Calculated properties

Task: estimate the r²SCAN+rVV10 result for hexafluoroacetylacetone (enol) adsorbed on bare monoclinic HfO2(-111) (non-dissociative adsorption, θ = 0.76 nm⁻²) (remark: at best metastable, as a reacted form is lower in r2SCAN+rVV10).
Answer: closest bonding distance of adsorbate F to surface Hf 2.71 Å, closest bonding distance of adsorbate O to surface Hf 2.09 Å, closest bonding distance of adsorbate C to surface O 1.37 Å, largest C-O bond length change upon adsorption 0.162 Å, largest change in d(C–C) from the free to the adsorbed molecule 0.128 Å and largest C-F bond length change upon adsorption 0.065 Å